formula & symmetry & theory & volume [Å³ per atom] \\
\hline
Ga4ScAlN6 & Cm & DFT (PBE) & 12.0 \\
rhombohedral VGe2Sb & R3m, No. 160 & DFT (PBEsol) & 19.1 \\